| compound | system | functional | remark | infrared intensity (per cell, summed over both in-plane directions) [km/mol] |
|---|---|---|---|---|
| hydroxylated α-cristobalite SiO2(101) (single silanols, 4.9 OH/nm²) | band of the C-C stretch of CH bonded to two C and Ru (mixed with the bend of CH bonded to two C and Ru; the higher in wavenumber of 2 such; 2 modes per cell) at the reacting site before the step O-Ru(C5H5)* + H2O + H2O → O-Ru(OH)* + CpH + H2O (earlier: RuCp2 binds at O-H and loses Cp as CpH), lateral cell size 1.6 nm² | DFT (PBEsol) | not checked against measurements; rough, from few k-points | 2.0 |